In the lab, Na2Cr2O7 (P-1) shows a formation enthalpy of -1979 kJ/mol (298 K). When sodium dichromate [P-1] is calculated with r2SCAN, the formation energy is -1.95 eV/atom. We ran r2SCAN on MnNi5 [C2/m] (elements: metals) and found that its energy of the cheapest swap of two unlike atoms is 0.04 eV.